Calculations on the silver-containing Σ = 13 (431)[$\bar{1}$11] symmetrical tilt boundary in body-centred cubic Mo (substituting for Mo, 3.95 solute atoms per nm²) with r²SCAN yield a nearest-neighbor Ag-Ag distance (shortest) of 2.73 Å, a shortest Ag-Mo contact of 2.80 Å, a Bader partial charge on the Ag solute of -0.33 e and a segregation-induced normal expansion of the grain boundary, relative to the undecorated boundary of 0.03 Å.